Calculated properties

Q: What does HSE06 on r2SCAN+rVV10 geometries give for an m-Hf0.5Zr0.5O2 (011) slab in vacuum (P21/c, 8 cation layers) (Hf and Zr ordered on alternate planes, bare slab biaxially strained by -1.5%) (remark: not checked against measurements)?
A: The surface energy (mean of both faces, relative to the equally strained crystal) is 1.57 J/m², the energy relative to the bulk monoclinic (P21/c) phase without strain is 467.2 meV per cation, the energy of the equally strained crystal that it was cut from relative to the bulk monoclinic (P21/c) phase without strain is 21.4 meV per cation and the magnitude of the difference between its faces' vacuum levels is 0.14 eV.

Q: What does HSE06 give for vanadium incorporated on the indium sublattice in bixbyite indium sesquioxide (indium site of C2 point symmetry, defect with charge +2 e)?
A: The distance from V to O (the 2 nearest O) is 1.77 Å, the stretching force constant between V and O (the 2 nearest O) is 12.7 eV/Å², the distance from V to O (the 3rd to 4th nearest O) is 1.81 Å, the stretching force constant between V and O (the 3rd to 4th nearest O) is 9.3 eV/Å², the distance from V to O (the 5th to 6th nearest O) is 2.28 Å and the stretching force constant between V and O (the 5th to 6th nearest O) is -2.5 eV/Å².

Task: estimate the HSE06 ΔSCF on r2SCAN+rVV10 geometries result for an F atom (in a molecule with no bond to the surface; bonded to C; F-C 1.36 Å; one of 2 alike) of intact adsorbed hexafluorobutadiene on a-SiO2 (4.1 OH/nm²) (θ = 0.69 nm⁻²) (remark: its lab check passed, but had no case like this; one small patch, and a learned potential made the glass; the surface is metastable, as it has a lower form).
Answer: core-level F 1s binding energy (from the vacuum level of the adsorbate-free surface, calibrated to one measured line) 693.09 eV

Task: estimate the r2SCAN+rVV10 result for tricarbonyl(2,3-dimethylbutadiene)ruthenium adsorbed on W(110), with half a layer of O in threefold hollows (2×1) (molecular adsorption, coverage 0.88 nm⁻²) (remark: not checked against measurements; at best metastable, as a reacted form is lower in r2SCAN+rVV10).
Answer: adsorption energy (negative if bound) -1.82 eV

Q: What does DD-r2SCAN give for an oxygen–zinc divacancy in IGZO (InGaZnO4) (P2/m) (with an ordered cation distribution, O site with local environment 2 Ga + 2 Zn, mean neighbour distance 1.99 Å, net spin moment 0 μB when the charge is +2 and 1 μB when it is +1, in a metastable geometry when it is +1) (remark: one charge is never the lowest (negative U); from an extrapolated curve; such barriers missed their lab check, and real ones can be far lower)?
A: The classical capture barrier from the configuration-coordinate curves (electron capture at charge +2) is 0.08 eV, the Marcus capture barrier (electron capture at charge +2) is 0.11 eV and the Marcus capture barrier (hole capture at charge +1) is 0.94 eV.

Q: What does r2SCAN-D4//ωB97X-D3(BJ) give for gaseous HCS (name: thioformyl radical)?
A: The adiabatic ionization energy is 7.84 eV.

Q: What does HSE06 (relaxed in HSE06) give for oxygen vacancy (V_O) in amorphous indium gallium zinc oxide with In:Ga:Zn = 1:1:2 (162-atom supercell, sample 5) (remark: a learned potential made the glass; not checked against measurements)?
A: The long-range migration barrier from the deepest site (charge +2) is 1.27 eV.

Q: What does r2SCAN give for an O atom (bonded to 2 In and 2 Ga; 3.92 Å from the defect) at an O vacancy holding one H (charge -1; as H on metal; the missing O was bonded to 3 In and 1 Zn; nearest metals Ga at 1.6 Å, In at 1.7 Å, In at 2.4 Å, Zn at 3.0 Å and In at 3.6 Å) in amorphous InGaZnO_x (In/Ga/Zn molar ratio 2/1/1) (remark: not checked against measurements; a learned potential made the glass; metals trap two of the electrons, and in HSE06 such forms are almost never as stable as charge +1; without the cell's charged background, about 0.2 eV higher per unit of positive charge; with the core hole its sign may differ)?
A: The initial-state O 1s binding-energy shift (relative to its element's mean in the defect-free film) is 0.30 eV and the initial-state O 1s binding-energy shift (relative to the same atom without the defect) is 0.12 eV.

Q: What does r2SCAN-D4/SMD//B3LYP-D4 give for the aqueous cleavage of the Si-O bond of Si(OH)F2-OH by OH⁻ (1 M etchant, 3 more waters treated explicitly, associative channel) (remark: this method missed its lab check)?
A: The Gibbs energy of the reactant complex relative to the separated reactants (25 °C) is -40.1 kJ/mol, the Gibbs energy of the first transition state relative to the separated reactants (Si-O forms and H transfer, 25 °C) is 10.3 kJ/mol, the Gibbs energy of the intermediate relative to the separated reactants (adduct, 25 °C) is -52.2 kJ/mol, the Gibbs energy of the second transition state relative to the separated reactants (Si-O breaks and 2 H transfers, 25 °C) is 10.0 kJ/mol and the Gibbs energy of the product complex relative to the separated reactants (25 °C) is -52.3 kJ/mol.

Q: What does r2SCAN+rVV10//rev-vdW-DF2 give for layer of N adatoms on the (100) surface of CoSi with mixed Co-Si termination (surface cell area 1.17 nm²) (remark: not checked against measurements; lies above a mixture of thinner and denser layers in rev-vdW-DF2; the slab's lower magnetic state isn't used)?
A: The mean formation energy per adsorbate (5.1 per nm², against N2(g)) is -0.05 eV.

Task: estimate the harmonic transition-state theory on r2SCAN+rVV10//rev-vdW-DF2 result for the reaction Al(CH3)F2* → Al(CH3)F* + F* on Ru(0001) (remark: the same calculation in rev-vdW-DF2 missed its lab check on barriers).
Answer: log10 of the forward rate constant in s⁻¹ (200 °C) 2.9, log10 of the forward rate constant in s⁻¹ (300 °C) 4.8, log10 of the forward rate constant in s⁻¹ (400 °C) 6.1, log10 of the backward rate constant in s⁻¹ (300 °C, per site at unit coverages) 10.5 and log10 of the reaction probability per collision from the gas (300 °C) 0.0

Task: estimate the r2SCAN+rVV10 result for an m-HfO2 (011) slab in vacuum (P21/c, 8 cation layers) (ε∥ = -1.5% (biaxial), no surface passivation) (remark: not checked against measurements).
Answer: spacing between cation layers 1 and 2 (counted from the surface, mean of both faces) 1.390 Å, spacing between cation layers 2 and 3 (counted from the surface, mean of both faces) 2.191 Å, spacing between cation layers 3 and 4 (counted from the surface, mean of both faces) 1.554 Å and spacing between cation layers 4 and 5 (counted from the surface, mean of both faces) 2.148 Å